Calculated properties

Sr4Cu2O7 (P21/c) was studied in r2SCAN+U, where its volume equals 13.9 Å³ per atom.